Si substituting for Ir at the Σ3 (111)[1-10] symmetric tilt grain boundary in CsCl-type IrAl, substituting on the most open Ir site, one solute atom per 0.62 nm² | DFT (r2SCAN) (remark: not checked against measurements) | segregation energy relative to a substitutional site in bulk IrAl (negative = favorable segregation) -2.45 eV
Cl substituting for Al at the metastable form of the coincidence interface of IrAl(110) with O-terminated α-quartz SiO2(0001), substituting on the most open Al site, one solute atom per 1.27 nm², matched at 10:6 surface cells, rotated by 0°, SiO2 strained by 1.4% and -0.6% | DFT (r2SCAN) (remark: not checked against measurements; an idealized interface, with no sites tried inside the SiO2; the partner has distorted; the clean interface may be only metastable; the host has moments that may be an artifact; the solute relaxes over 1 Å off that site) | segregation energy relative to a substitutional site in bulk IrAl (negative = favorable segregation) -3.83 eV
Al substituting for Ir at the coincidence interface of IrAl(110) with Ta-terminated WC-type TaN(0001), one antisite atom per 1.14 nm², matched at 9:16 surface cells, rotated by 5.9°, TaN strained by -0.4% and -4.2% | DFT (PBEsol) (remark: not checked against measurements; an idealized interface, with no sites tried inside the TaN) | energy of the solute at its most stable segregation site minus that on a substitutional site in bulk IrAl -0.58 eV